| formula | system | theory | remark | initial-state Zn 1s binding-energy shift (relative to its element's mean in the defect-free film) [eV] | initial-state Zn 1s binding-energy shift (relative to the same atom without the defect) [eV] |
|---|---|---|---|---|---|
| reduced-density amorphous InGaZnO$_{4}$ (ρ = 4.75 g cm⁻³) | Zn atom (neighbours O at 1.96, 1.96 and 2.15 Å; H at 1.73 Å; nearest metal Zn at 2.63 Å; 1.73 Å from the defect) at an O vacancy holding one H (charge +1; as H on metal; the missing O was bonded to 2 In and 1 Ga; nearest metals Ga at 1.9 Å, In at 2.4 Å, In at 2.9 Å, Zn at 3.3 Å and Zn at 4.0 Å) | r²SCAN | not checked against measurements; a learned potential made the glass; without the cell's charged background, about 0.2 eV higher per unit of positive charge; with the core hole its sign may differ | 0.76 | 0.23 |